First-principles data

## CaAgAl6 [P4/mmm]
r2SCAN+rVV10 results
average DOS within approximately ±0.4 eV of the Fermi level: 0.223 states/eV per atom